Task: estimate the DD-PBE0 on HSE06 geometries result for the Mg-N pair (MgAl–NO) in α-Al₂O₃ (space group R-3c) (charge -1, spin 1/2, about C1 symmetry, nucleus: O with 3 Al at 1.82 to 1.92 Å and 1 Mg at 1.97 Å, 2.88 Å from the atom with the most spin).
Answer: ¹⁷O A_iso -8.95 MHz, anisotropic part b of the ¹⁷O hyperfine interaction (A∥ = a_iso + 2b) -3.33 MHz, quadrupolar coupling constant χ of oxygen-17 2.40 MHz and local spin population from Voronoi analysis 0.019 electrons

Q: What does PBEsol on r2SCAN+rVV10 geometries give for a shorted MFM stack of RhAl(110)/o-ZrO₂(001) (Pca21)/RhAl(110) (tFE = 8 cation layers, RhAl (CsCl type) strained to the FE, abrupt interfaces, single domain, P referenced to Fm-3m fluorite) (remark: not checked against measurements)?
A: The out-of-plane electric field in the film (negative when opposite to the polarization) is 2.7 MV/cm.

Task: estimate the PBEsol ΔSCF on HSE06 geometries result for a Ge atom (bonded to 4 Si at 2.39 to 2.54 Å; 2.3 Å from the defect's centre; 0.5 Å into the Si0.75Ge0.25 from the interface) at a Ge vacancy (charge -1; spin moment 1 μB; 2.1 Å into the Si0.75Ge0.25 from the interface) in a stack of Si₀.₇₅Ge₀.₂₅(001)/SiO₂ heterostructure with the Si₀.₇₅Ge₀.₂₅ epitaxially strained to Si (remark: atoms' shifts narrowly missed their lab check; one small model of the interface; the alloy is an ordered stand-in).
Answer: Ge 2p binding-energy shift excluding final-state screening, vs. the same atom with no defect -0.55 eV and final-state contribution to the Ge 2p core-level shift relative to the same atom without the defect 0.04 eV

Q: What does LAK on r2SCAN geometries give for a Ga atom (bonded to 4 O at 1.80 to 1.88 Å) in amorphous In-Ga-Zn-O (In:Ga:Zn = 5:1:6) (pristine, quenched model 5) (remark: such values missed their lab check; a learned potential made the glass)?
A: The ⁷¹Ga quadrupolar coupling constant C_Q is 14.0 MHz.

Q: What does DFT-r2SCAN give for a Zn atom (bonded to 4 O; 3.14 Å from the defect) at an O vacancy (charge 0; the missing O was bonded to 4 Zn; nearest metals Zn at 1.4 Å, Zn at 1.4 Å, Zn at 1.7 Å, Zn at 3.1 Å and Zn at 3.4 Å) in amorphous Ga-Zn mixed oxide with a molar Ga-to-Zn ratio of 1:2 (remark: not checked against measurements; a learned potential made the glass; with the core hole its sign may differ)?
A: The initial-state contribution to the Zn 1s binding energy shift from the average over Zn atoms in the defect-free film is 0.54 eV and the change in the atom's initial-state Zn 1s binding energy on introducing the defect is 0.00 eV.

Task: estimate the BEEF-vdW on rescaled rev-vdW-DF2 geometries result for Ti in place of one Ru atom in the top plane of the Ru(10-11) surface (remark: the same calculation in rev-vdW-DF2 missed its lab check on pure metals).
Answer: reaction energy ΔE for host + Ti(s) → Ti-substituted host + Ru(s) -1.36 eV and impurity segregation energy, E(this site) − E(same site type 4.4 Å deep) -0.27 eV

Q: What does HISS give for the Zr-vacancy pair (ZrSi–VSi) in alpha-quartz SiO₂ (net spin moment: 1 μB for charge +1, 0 μB for charge 0)?
A: The ΔQ (+1/0) is 4.50 amu^½ Å and the largest atomic displacement between the +1 and 0 charge states is 0.29 Å.

Task: estimate the HSE06 on r2SCAN geometries result for a Ga atom (bonded to 4 O; 3.61 Å from the defect) at an O vacancy (charge 0; the missing O was bonded to 1 In and 2 Zn; nearest metals Zn at 1.9 Å, Zn at 2.0 Å, Ga at 2.7 Å, In at 2.7 Å and Zn at 3.5 Å) in amorphous In-Ga-Zn-O (In:Ga:Zn = 1:1:2) (remark: such values missed their lab check; a learned potential made the glass).
Answer: ⁷¹Ga quadrupolar coupling constant C_Q 10.0 MHz

Q: What does r2SCAN+rVV10 give for an isolated hydrogen atom adsorbed on pristine monoclinic ZrO₂(-111) (remark: not checked against measurements; may depend on the cell and k-mesh)?
A: The adsorption energy referenced to the isolated gas-phase atom (negative if bound) is -1.308 eV.

Task: estimate the PBE0-D3(BJ) on r2SCAN+rVV10 geometries result for the reaction Si-O + HBr → Si-Br + H-O of one molecule with one Si-O bond in amorphous Hf2Si2O5N2 (at one 1.6 Å bond picked for a low transition state and for a low product, with the attacked Si bonded to 3 O and 1 N, and the leaving O to 1 Si and 1 Hf at an angle of 137° to the bond) (remark: a learned potential made the glass).
Answer: calculated supercell bandgap at the Γ point prior to insertion of the molecule 4.96 eV and calculated Eg (supercell, Γ, pre-reaction complex) 4.98 eV

Task: estimate the r2SCAN+rVV10 result for one Kr atom in Al₃O₃N with an amorphous structure (single-cell bottleneck, center-to-nearest-atom distance 1.16 Å in the pristine glass, closest approach 2.45 Å between Kr and Al) (remark: a learned potential made the glass; bonds of the glass change; the gas only turns or shifts at the saddle; a lower path may be missing).
Answer: jump distance 0.6 Å, net displacement of the most displaced host atom in the barrier-crossing event 1.3 Å, diffusion barrier of that individual hop from its less stable site, with coarser settings 0.00 eV and diffusion barrier of that individual hop from its more stable site, with coarser settings 1.20 eV

Q: What does DFT-HSE06 give for the B-C pair (BSi–CN) in Si₂N₂O (space group Cmc2₁) (q = -1, S = 1/2, approximately C1 symmetry)?
A: The integrated spin density summed over all B sites is 0.00 electrons, the integrated spin density summed over all C sites is 0.79 electrons, the integrated spin density summed over all N sites is 0.08 electrons, the integrated spin density summed over all O sites is 0.07 electrons and the integrated spin density summed over all Si sites is 0.06 electrons.

Task: estimate the DFT-HSE06 result for a Ge dangling bond with mixed back-bonding (two O, one Ge) near GeO₂-covered Ge(001), model 2 (1.1 Å into the amorphous GeO2 from interface 1, total charge 0, reaction: Ge-H + H2O → Ge-OH + H2) (remark: one path at one site in one model; an end point may not be fully relaxed; more than one step, with one saddle converged; not checked against measurements).
Answer: activation barrier in the forward direction 1.37 eV

Task: estimate the DFT-PBEsol result for the band of the Hf-Cl stretch of Cl bonded to Hf (one mode per cell) at the reacting site before the step HfCl3* → HfCl2* + Cl* (earlier: HfCl4 dissociates at its bond to Cl) on bare monoclinic HfO2(-111) (1.3 nm² cell).
Answer: mean internuclear distance r of the bonds taking part in the stretch 2.308 Å

Q: What does DFT-PBEsol give for V migration by the interstitial mechanism in rutile SnO2 (space group P42/mnm) (path: the lowest for long-range travel along one line, charge +4) (remark: not checked against measurements)?
A: The diffusion barrier is 0.53 eV and the activation volume for migration (positive when the barrier increases with pressure) is 3.7 Å³.

Q: What does r2SCAN + Kubo-Greenwood on PBEsol geometries give for randomly distributed Zn_Al substitutional defects in NiAl (space group Pm-3m) (mean over directions with stationary atoms, defect-to-lattice-site ratio 11.8:100, or 24% of the aluminum positions)?
A: The residual resistivity ρ0 is 3.5 uOhm cm and the ρ_res/c (c = defect concentration) is 0.30 μΩ cm per % of sites.